Simulation summary

Within r²SCAN, the (001) surface plane of Pd2Ti (space group I4/mmm, no. 139) (slab thickness = 12.9 Å) is found to have a mean NN distance of 2.666 Å, a height difference between the highest and lowest nuclei in the film of 11.40 Å and a minimum atomic pair distance r_min of 2.646 Å.